DFT results

monoclinic Mo4S4SeTe3 (space group Cm), neutral tellurium-on-molybdenum antisite (next to 4 S and 2 Te), 24 atoms/cell / r2SCAN+rVV10 / computed width of the largest electronic gap close to E_F 0.225 eV / computed energy gap between occupied and unoccupied states 0.058 eV
monoclinic Hf3CoSi3 (space group C2/m) / vdW-DF2 / electronic density of states near the Fermi level (within about 0.4 eV) 0.509 states/eV per atom
rhombohedral Cs3Ag3As2 (space group R-3m) / DFT-PBEsol / Voigt–Reuss–Hill shear modulus 8.21 GPa / Hill Young's modulus E_H 21.90 GPa / elastic tensor component C11 33.79 GPa / elastic tensor component C12 11.85 GPa / elastic tensor component C13 16.95 GPa / elastic tensor component C33 41.17 GPa
trigonal AuAg4In(11-20) slab (space group P3m1), 4.4 Å thin film / DFT-PBEsol (remark: doubtful) / electron work function 4.62 eV